DFT results

## ZrIr₃(110)/Li₂AgSb(110) interface
r2SCAN+rVV10 results
remark: this method failed a lab check: work of separation
work of separation: 2.89 J/m²

## P213 RuSi(110) on C2/c SrAl4O7(001)
r2SCAN+rVV10 with HSE06 band edges results
valence offset (film less substrate): 3.50 eV
conduction offset (film less substrate): -1.40 eV